Q: What does PBEsol + harmonic transition-state theory on rescaled r2SCAN geometries and vibrations give for one fluorine atom introduced into the amorphous Al60Ti40 structure (averaged over structural models, excluding tunneling) (remark: not checked against measurements; the chain of hops may not join up in DFT; for H in metallic glasses such barriers are mostly above the measured ones; a learned potential made the glass; may be off by several orders of magnitude)?
A: The common logarithm of the diffusion coefficient D (m² s⁻¹) at 25 °C is -31.0, the common logarithm of the diffusion coefficient D (m² s⁻¹) at 100 °C is -26.0 and the common logarithm of the diffusion coefficient D (m² s⁻¹) at 400 °C is -17.2.